DFT results

With r2SCAN+rVV10, we obtain for the reaction Si-O + H2O → Si-OH + H-O of one molecule with one Si-O bond in glassy TiSi2O6 (at one 1.61 Å bond picked as typical, with the attacked Si bonded to 4 O, and the leaving O to 1 Si and 1 Ti at an angle of 139° to the bond, at the transition state) (remark: a learned potential made the glass; other bonds change too; the attacked bond doesn't fully break; a higher saddle may lie on the way) a Bader atomic charge Q of the attacked silicon centre of 3.25 e, a net atomic charge of the leaving O from Bader analysis of -1.43 e, a Bader charge q of the O from the incoming molecule of -1.42 e and a q_Bader(transferred H) of 0.69 e. With hybrid DFT (HSE06), we obtain for C substituting for O neighboring a vacancy on the O sublattice in HfO2 (Pca21, orthorhombic) (charge +3, spin 1/2, on the O site with 3 Hf at a mean 2.10 Å and the O site with 4 Hf at a mean 2.18 Å, about C1 symmetry, nucleus: O with 1 C at 1.40 Å and 3 Hf at 2.07 to 2.61 Å, 1.4 Å from the atom with the most spin) (remark: the electron may be partly the host's own) a p-projected spin magnetization within the atom's PAW sphere of 0.076 electrons. With harmonic transition-state theory on r2SCAN+rVV10//rev-vdW-DF2, we obtain for the dissociation of adsorbed CH3CH2OH to adsorbed CH2CH2OH and H on Ir(111) with 3.1 preadsorbed acetylacetonate ligands per nm² (1.61 nm² cell, acac: acetylacetonate) (remark: the same calculation in rev-vdW-DF2 missed its lab check on clean surfaces' barriers; the layer has a lower arrangement that the search missed; the layer rearranges into a higher form than its reference, and a lower one may exist; the search may have missed a lower arrangement of the layer) a log10 of the forward rate constant in s⁻¹ at 200 °C of 1.8, a log10 of the forward rate constant in s⁻¹ at 300 °C of 3.6, a log10 of the forward rate constant in s⁻¹ at 400 °C of 4.9 and a decadic logarithm of the reactive sticking coefficient at 300 °C in the absence of blocking by the layer of -8.6. With r2SCAN+rVV10//rev-vdW-DF2, we obtain for SiBr3N(CH3)2 adsorbed on Mo/Si-terminated tetragonal MoSi2(110) (remark: the same calculation in rev-vdW-DF2 missed its lab check; an adsorbate has partly split) an adsorption energy E_ads (negative = bound) of -2.14 eV and a formation energy against CH4(g), NH3(g), SiH4(g), HBr(g) and H2(g) of -2.99 eV.